Computed values

According to r2SCAN, monoclinic Sn2Ge (space group #12) has a V/N of 30.9 Å³/atom.
At the r2SCAN+rVV10 level, trigonal ScSn3Bi5 (space group #156) shows a crystal density of 7.94 g/cm^3, an energy relative to competing phases of 82 meV per atom, an E_coh of 3.15 eV per atom and a DOS at EF of 0.15 per eV per atom.